Formula, Symmetry, Functional, Average QTAIM atomic volume of Mg [Å3], Average QTAIM atomic volume of Cd [Å3], Average QTAIM atomic volume of S [Å3]
monoclinic ordered Mg0.5Cd0.5S, "C2/m, no. 12", r2SCAN meta-GGA, 6.2, 19.0, 32.8